crystal; space group; case; functional; result
SnMo₂CGe₂; No. 119; -; DFT-PBEsol; DOS near EF (about ±0.2 eV) 0.551 states/eV per atom
Ir₂CuAl₄; No. 166; shear strain of +2.25% between the [11̄00] and [112̄0] directions; DFT-HSE06; "DOS near EF (about ±0.2 eV) 0.178 states/eV per atom; energy relative to the unstrained structure 2.121 meV atom⁻¹; σ_shear 2.020 GPa"
MoIr5; Cmmm; -; DFT-PBEsol; "DOS near EF (about ±0.2 eV) 0.727 states/eV per atom; G_VRH 229.9 GPa; Young's modulus E in the Hill approximation 571.4 GPa; Poisson's ratio (Voigt–Reuss–Hill average) 0.243; polycrystalline P-wave velocity 5.730 km s⁻¹; shear sound speed (polycrystalline) 3.340 km s⁻¹"
Nb₃TiRh₂; No. 99; -; optB88-vdW; DOS near EF (about ±0.2 eV) 0.976 states/eV per atom
Nb₂V₃Al; No. 166; +2.4% equibiaxial strain in (112̄0); DFT (LDA); DOS near EF (about ±0.2 eV) 1.055 states/eV per atom
NbCr₂C₂; No. 166; uniaxial strain ∥ [11̄00]: -0.75%; DFT-PBEsol; "DOS near EF (about ±0.2 eV) 0.897 states/eV per atom; energy relative to the unstrained structure 0.682 meV atom⁻¹; applied uniaxial stress (σ > 0 for tension) -3.033 GPa"
YZrPt; No. 129; -; DFT-r2SCAN; "DOS near EF (about ±0.2 eV) 0.894 states/eV per atom; unscreened plasma energy averaged over polarisation directions 3.518 eV; intraband plasma energy for polarisation parallel to the basal plane 3.710 eV; intraband plasma frequency ωp (E ∥ c) 3.098 eV; product of resistivity and electron mean free path, averaged over directions 14.48 10⁻¹⁶ Ω m²; ρλ figure of merit for basal-plane transport 13.60 10⁻¹⁶ Ω m²"
TiNbTa4; F-43m; -; DFT (LDA); DOS near EF (about ±0.2 eV) 1.484 states/eV per atom
LaTiNi₂Zn; No. 119; -; r²SCAN+rVV10; DOS near EF (about ±0.2 eV) 1.106 states/eV per atom
Nb₂PtSi₂; No. 71; constrained to the Nb₂NiSi₂ lattice; HISS; DOS near EF (about ±0.2 eV) 0.243 states/eV per atom
NbWSSe3; P3m1; -; optPBE-vdW; DOS near EF (about ±0.2 eV) 0.482 states/eV per atom
MgLa2Y; P4mm; +1.6% biaxial strain in the (001) plane; DFT-r2SCAN; "DOS near EF (about ±0.2 eV) 1.288 states/eV per atom; avg. Fermi velocity vF 2.795 10⁵ m/s; energy relative to the unstrained structure 1.408 meV atom⁻¹; average in-plane stress (tensile positive) 0.452 GPa"
CaAgAl₄Ge₂; No. 166; -; r²SCAN-L; DOS near EF (about ±0.2 eV) 0.172 states/eV per atom
Nb₂Fe; No. 140; -; r²SCAN+rVV10; DOS near EF (about ±0.2 eV) 0.951 states/eV per atom
MoPtCu; No. 187; -; BLYP; "DOS near EF (about ±0.2 eV) 0.500 states/eV per atom; avg. Fermi velocity vF 4.388 10⁵ m/s"
La₂RuLi₃; No. 166; -; SCAN+rVV10; DOS near EF (about ±0.2 eV) 0.492 states/eV per atom